MACE-MPA-0 (machine-learned potential) run on MoSiGe (#153) finished: cell volume per atom = 14 Å³ per atom
DFT-PBEsol run on Ti8C2N3 (#12) finished: K_0 = 193 GPa
DFT-r2SCAN run on orthorhombic Cu2GeSe3 (#44), Te-for-Se substitution (next to 2 Cu and 2 Ge), sublattice concentration 1/15 finished: ΔE_sub = 0.4 eV
HSEsol run on Hf6MoAl (#139), (100) slab, film thickness 4.5 Å finished: work function φ = 4.2 eV
DFT-r2SCAN run on W2MoVO8 (#35), (010) slab, film thickness 3.4 Å (remark: doubtful) finished: surface energy = 1.4 J m⁻²
HSEsol run on In5Sn (#155), (10-10) slab, film thickness 6.6 Å (remark: doubtful: it includes the strain energy of another functional's geometry) finished: surface energy = 0.4 J m⁻²
DFT-PBEsol run on PuNi2Si2 (#139), La-for-Pu substitution, sublattice concentration 1/8 finished: mean density of states in a window of roughly ±0.4 eV centred on E_F = 1.639 states/eV per atom, spin polarization near the Fermi level = 6.93 %, total magnetic moment per cell = 5.087 μ_B, maximum atom-resolved spin moment = 4.737 μ_B
PET-OMat-S (machine-learned potential) run on Mn8V3FeAl4 (#221) finished: cell volume per atom = 12 Å³ per atom
BEEF-vdW run on LaCu4Ga6 (P-6m2), neutral La-on-Cu antisite (8-fold site), 33-atom cell finished: mean density of states in a window of roughly ±0.4 eV centred on E_F = 0.346 states/eV per atom
DFT-HSE06 run on MgPb2SnS4 (P-1), Zn substituting for Mg, 1 in 4 (remark: doubtful: the cells may differ in a second way, such as a distortion that only some of them made, so their differences needn't come from the stated change) finished: ΔE_sub = 1.5 eV
DFT-r2SCAN run on TiBi2 (#70), (100) slab, film thickness 5.7 Å finished: work function φ = 4.4 eV
MEAM (force field) run on Co6Pd (#139) finished: cell volume per atom = 12 Å³ per atom
PBEsol0+SOC run on Ta3NbSn2O12 (#1) finished: cell volume per atom = 13 Å³ per atom
AM05 run on Ba2PdPH (#11) finished: cell volume per atom = 25 Å³ per atom
DFT-r2SCAN run on Mg2YCu2Ge2 (R-3m), Sn substituting for Ge, 1 in 8 finished: ΔE_sub = 0.5 eV
DFT (LDA) run on NaAgV2O4F4 (#13), neutral Ag vacancy defect, 48 atoms per supercell (remark: doubtful) finished: total magnetic moment per cell = 0.111 μ_B, maximum atom-resolved spin moment = 0.078 μ_B
DFT-r2SCAN run on Fe7Ni3, (100)-oriented slab, approximately 13 Å thick, {110} in cubic notation, with ruthenium replacing the outermost iron finished: net spin moment = 2.1 μB per atom
HISS run on MgZn4Se4Te (#8), (010) slab, film thickness 6.1 Å finished: VBM depth below vacuum = 6.5 eV
DFT (LDA) run on Y3RuIn3Ge2 (#189) finished: mean density of states in a window of roughly ±0.2 eV centred on E_F = 0.386 states/eV per atom
DFT-r2SCAN run on La2Zn4GaAl3 (P-4m2), neutral La vacancy, 30-atom cell finished: mean density of states in a window of roughly ±0.4 eV centred on E_F = 0.337 states/eV per atom
DFT-r2SCAN run on Ge6SSeTe4 (#6), neutral Se self-interstitial, relative to the pure elements, supercell of 24 atoms finished: formation enthalpy = 1.2 eV
DFT-r2SCAN run on NbAuIn (P63/mmc) finished: mean density of states in a window of roughly ±0.4 eV centred on E_F = 0.826 states/eV per atom
MACE-MPA-0+D3(BJ) (machine-learned potential) run on Mg2GeO4 (#55), (010) slab, film thickness 13.5 Å finished: surface energy = 1.6 J m⁻²
DFT-r2SCAN run on ZrCd3 (#221), (111) slab, film thickness 15.0 Å finished: mean density of states in a window of roughly ±0.2 eV centred on E_F = 0.737 states/eV per atom